DFT results

structural model 2 of SiO₂ on (001)-oriented Si, Si atom (bonded to 2 O at 1.59 to 1.61 Å, 1 F at 1.61 Å and 1 Si at 2.38 Å; bonded to the added F; 0.6 Å into the Si from the interface) at a regular Si-Si bond with added 2 F (charge 0; 1.1 Å into the Si from the interface) in a stack; r2SCAN ΔSCF on HSE06 geometries (remark: atoms' shifts narrowly missed their lab check; one small model of the interface; the frozen core made Si's shifts 12% too large in test molecules); core-level Si 2p binding-energy shift (relative to the same atom without the defect) 1.02 eV